Simulation summary

Crystal, Space group, Case, Method, Remark, Result
Pb2BrCl3, C2/m, Tl on Pb's site, the study of a defect in HSE06 (with r²SCAN+rVV10's lattice and size correction), -, donor ionisation energy EC − ED calculated with HSE06 2.51 eV; acceptor transition level of the defect above the valence band maximum (HSE06) 1.39 eV; HSE06 energy separation between the deepest defect level and the nearest band edge 1.39 eV
smirnite (Bi2O2(TeO3)), -, Nb_Bi defect, the study of a defect in HSE06 (with r²SCAN+rVV10's lattice and size correction), -, donor ionisation energy EC − ED calculated with HSE06 1.07 eV; HSE06 energy separation between the deepest defect level and the nearest band edge 1.07 eV
InSbSe3, Pnma, Mn_In defect, the study of a defect in HSE06 (with r²SCAN's lattice and size correction), -, donor ionisation energy EC − ED calculated with HSE06 1.37 eV; acceptor transition level of the defect above the valence band maximum (HSE06) 0.70 eV; HSE06 energy separation between the deepest defect level and the nearest band edge 0.70 eV
brownmillerite Ba2In2O5, -, Zr_In defect, a hydrogen-like model (on r²SCAN's band mass), a hydrogen-like estimate, donor ionisation energy EC − ED calculated with HSE06 0.02 eV; HSE06 energy separation between the deepest defect level and the nearest band edge 0.02 eV
Cd2OSe, I-42d, interstitial H, a hydrogen-like model (on r²SCAN's band mass), a hydrogen-like estimate, donor ionisation energy EC − ED calculated with HSE06 0.01 eV; HSE06 energy separation between the deepest defect level and the nearest band edge 0.01 eV
SrCaU2O8, R-3m, Y on Sr's site, the study of a defect in HSE06 (with r²SCAN's lattice and size correction), -, donor ionisation energy EC − ED calculated with HSE06 1.06 eV; HSE06 energy separation between the deepest defect level and the nearest band edge 1.06 eV
scheelite SrWO4, -, Fe_Sr defect, the study of a defect in HSE06 (with r²SCAN's lattice and size correction), -, donor ionisation energy EC − ED calculated with HSE06 4.05 eV; acceptor transition level of the defect above the valence band maximum (HSE06) 5.27 eV; HSE06 energy separation between the deepest defect level and the nearest band edge 2.09 eV
MgZnSeS, P3m1, Ti_Zn defect, the study of a defect in HSE06 (with r²SCAN's lattice and size correction), -, donor ionisation energy EC − ED calculated with HSE06 1.37 eV; HSE06 energy separation between the deepest defect level and the nearest band edge 1.37 eV
Hf7ZrO16, P-1, W_Zr defect, the study of a defect in HSE06 (with r²SCAN's lattice and size correction), -, donor ionisation energy EC − ED calculated with HSE06 2.34 eV; acceptor transition level of the defect above the valence band maximum (HSE06) 5.13 eV; HSE06 energy separation between the deepest defect level and the nearest band edge 2.65 eV
2H-SiC, P63mc, N_C defect, a hydrogen-like model (on r²SCAN's band mass), a hydrogen-like estimate, donor ionisation energy EC − ED calculated with HSE06 0.05 eV; HSE06 energy separation between the deepest defect level and the nearest band edge 0.05 eV
baddeleyite-type HfO2, -, As_Hf defect, the study of a defect in HSE06 (with r²SCAN's lattice and size correction), -, donor ionisation energy EC − ED calculated with HSE06 3.50 eV; acceptor transition level of the defect above the valence band maximum (HSE06) 2.22 eV; HSE06 energy separation between the deepest defect level and the nearest band edge 2.22 eV
Ba2Y2O5, C2/m, Fe_Y defect, the study of a defect in HSE06 (with r²SCAN's lattice and size correction), -, donor ionisation energy EC − ED calculated with HSE06 3.66 eV; acceptor transition level of the defect above the valence band maximum (HSE06) 2.57 eV; HSE06 energy separation between the deepest defect level and the nearest band edge 1.79 eV
Bi2SnS4, R-3m, Al on Sn's site, a hydrogen-like model (on r²SCAN+rVV10's band mass), a hydrogen-like estimate, donor ionisation energy EC − ED calculated with HSE06 0.00 eV
Be2Sn2As3P, C2, Te_As defect, the study of a defect in HSE06 (with r²SCAN's lattice and size correction), -, donor ionisation energy EC − ED calculated with HSE06 0.12 eV; HSE06 energy separation between the deepest defect level and the nearest band edge 0.12 eV
Sc2TiO5, Cmc21, O_i defect, the study of a defect in HSE06 (with r²SCAN's lattice and size correction), -, donor ionisation energy EC − ED calculated with HSE06 3.96 eV; acceptor transition level of the defect above the valence band maximum (HSE06) 3.31 eV; HSE06 energy separation between the deepest defect level and the nearest band edge 1.72 eV
pseudobrookite-type Al2TiO5, -, C_i defect, the study of a defect in HSE06 (with r²SCAN's lattice and size correction), -, donor ionisation energy EC − ED calculated with HSE06 1.43 eV; HSE06 energy separation between the deepest defect level and the nearest band edge 1.90 eV
InAl2N3, Cmc21, Ge_Al defect, a hydrogen-like model (on r²SCAN's band mass), a hydrogen-like estimate, donor ionisation energy EC − ED calculated with HSE06 0.04 eV; HSE06 energy separation between the deepest defect level and the nearest band edge 0.04 eV
MgCd7Te8, F-43m, vanadium replacing Cd, the study of a defect in HSE06 (with r²SCAN+rVV10's lattice and size correction), -, donor ionisation energy EC − ED calculated with HSE06 1.02 eV; HSE06 energy separation between the deepest defect level and the nearest band edge 0.74 eV
HgGa4Sb4Te, R3m, H_i defect, a hydrogen-like model (on r²SCAN's band mass), a hydrogen-like estimate, donor ionisation energy EC − ED calculated with HSE06 0.00 eV; HSE06 energy separation between the deepest defect level and the nearest band edge 0.00 eV
BeCdSi2P4, I-4, Ga_Cd defect, a hydrogen-like model (on r²SCAN's band mass), a hydrogen-like estimate, donor ionisation energy EC − ED calculated with HSE06 0.04 eV; HSE06 energy separation between the deepest defect level and the nearest band edge 0.04 eV
GeSeS, P21/c, F_S defect, the study of a defect in HSE06 (with r²SCAN+rVV10's lattice and size correction), -, donor ionisation energy EC − ED calculated with HSE06 1.16 eV; acceptor transition level of the defect above the valence band maximum (HSE06) 1.82 eV; HSE06 energy separation between the deepest defect level and the nearest band edge 1.16 eV